H-Ge(111) surface with each top Ge atom singly terminated, etch step (*Ge)GeH2F → *GeF + GeH2(g) (GeH2 leaving), 1.25 nm² cell; r2SCAN+rVV10 (remark: the saddle covers only part of the step; so low a frequency is only rough); TS imag. freq. (lower limit) 59 cm⁻¹